DFT results

* orthorhombic SnAsPS (Pmn21): r2SCAN+rVV10 volume 23.0 Å3/atom
* orthorhombic La-Au-Zn-Al compound La2Au2ZnAl (Pmc21), spin polarization neglected: DFT (r2SCAN) volume 23.1 Å3/atom